We ran ωB97X-D3(BJ) on gaseous BiI2⁻ (triplet, anion of: bismuth diiodide) and found that its distance from the bismuth centre to a ligand iodine atom is 2.988 Å and its I-Bi-I bond angle is 180 °.
We ran PBE0-D3(BJ) on gaseous BiI3 and found that its Bi-I bond length (central atom to ligand) is 2.794 Å, its IAO charge on the central Bi is 0.67 e and its net atomic charge of the central bismuth atom by Bader partitioning is 1.04 e.